polar orthorhombic (Pca21) Hf0.5Zr0.5O2 with Be on 3.12% of the cation sites and compensating vacancies on 1.56% of the O sites (clamped to the polar phase's (001) plane at -2% biaxial strain, in its own lowest orientation, one quasi-random Zr16Hf15BeO63 cell) was studied in r²SCAN+rVV10, where its volume per cation site equals 33.42 Å³ and its mean in-plane stress (positive if tensile) equals -1.5 GPa.
An O atom (neighbours Ga at 1.79 Å (which has 4 O), Ga at 1.84 Å (4 O), Ga at 1.95 Å (6 O); 3.03 Å from the defect) at an O vacancy holding one H (charge +1; as H on metal; the missing O was bonded to 4 Ga; nearest metals Ga at 1.9 Å, Ga at 2.1 Å, Ga at 2.5 Å, Ga at 2.7 Å and Ga at 3.0 Å) in amorphous InGaO_x (In/Ga = 1/5) was studied in HSE06 ΔSCF on r²SCAN geometries (remark: not checked against measurements; a learned potential made the glass; the structure isn't a minimum in HSE06; includes a lasting rearrangement of the glass; without the cell's charged background, about 0.2 eV higher per unit of positive charge), where its core-level O 1s binding-energy shift (relative to its element's mean in the defect-free film) equals -0.04 eV.
Within rev-vdW-DF2 with HSE06 band edges, the Na_Mg defect in ordered Mg0.5Zn0.5Se [P-4m2, tetragonal] (ordered compound, μ_i set to the pure elements) (remark: not checked against measurements) is found to have a formation energy with Fermi level in mid gap of 1.62 eV and a most stable charge with Fermi level in mid gap of -1 e.
Within PBEsol on HSE06 geometries, Be_C-C_i in C [Fd-3m, cubic] (charge -1, spin 1/2, about C1 symmetry, nucleus: C with 4 C at 1.45 to 1.58 Å, 2.15 Å from the atom with the most spin) (remark: this charge is never the stable one) is found to have an isotropic ¹³C hyperfine coupling a of 74.6 MHz, an axial ¹³C hyperfine coupling b (A∥ = a + 2b) of 4.90 MHz and a net spin on the atom (in its Voronoi cell) of 0.042 electrons.
Within harmonic transition-state theory on optB88-vdW//rev-vdW-DF2, the reaction Cu(CH3C(O)CHC(CH2)O)(P(CH3)3)* → Cu(P(CH3)3)* + CH3C(O)CHC(CH2)O* on Al/Cu-terminated η2-CuAl(001) (axes b < c < a) (remark: the same calculation in rev-vdW-DF2 missed its lab check on barriers) is found to have a log10 of the backward rate constant in s⁻¹ (300 °C, per site at unit coverages) of 8.2.
F_O-Si_Hf in zircon-type HfSiO4 (lowest-energy configuration for each charge state) was studied in HSE (remark: not checked against measurements), where its relaxation volume (charge 0) equals 2.5 Å³.
One impact of a neutral 25 eV Ar atom on fluorinated monoclinic HfO2(-111), with 18.3 F per nm², after 2.3 exchanges per nm² of O for 2 F (incident along the normal, on a line that passes 1.32 Å from F 1.0 Å above the top and 0.56 Å from Hf 0.5 Å below the top, slab at 0 K, depths below the host's highest atom, negative above it) was studied in r²SCAN molecular dynamics (remark: the total energy wasn't well conserved; one trajectory, not a mean), where its kinetic energy of the projectile (at 1.2 fs) equals 25.02 eV, its kinetic energy of the projectile (at 7.1 fs) equals 24.90 eV, its kinetic energy of the projectile (at 13 fs) equals 23.84 eV, its kinetic energy of the projectile (at 19 fs) equals 20.03 eV, its kinetic energy of the projectile (at 26.9 fs) equals 13.53 eV and its kinetic energy of the projectile (at 32.9 fs) equals 6.57 eV.
Within r²SCAN, Ar at the Σ13 (320)[001] STGB in fcc Cu (substitutional at the most compressed Cu site, one solute per 0.69 nm²) (remark: this method missed its lab check) is found to have a segregation energy from a substitutional site in bulk Cu (negative if bound) of -0.92 eV.